crystal & space group & case & theory & result \\
\hline
SiCO4 & C2221, orthorhombic & B-for-C substitution (B_C), 1 in 4 & DFT (PBEsol) & net magnetic moment of the simulation cell (spin only) 0.968 μ_B; largest atomic spin magnetic moment 0.138 μ_B \\
Al & - & (001)-cut slab, about 10 Å thick, with In for the outermost Al & PBEsol+SOC & calculated E_gap 0.0 eV \\
Ge2Si3 & C2/m & - & MS2 & calculated largest spacing between adjacent energy levels near the Fermi level 0.928 eV; calculated electronic gap between occupied and empty levels 0.928 eV \\
ZnGeN2 & R3m, rhombohedral & C-for-N substitution (C_N) (next to 3 Ge and 1 Zn), 1 in 14 & DFT (PBE) & a-axis length 3.212 Å; c 16.05 Å; average distance from the impurity site to the 4 nearest atoms 1.990 Å; change in average atomic volume -0.244 % \\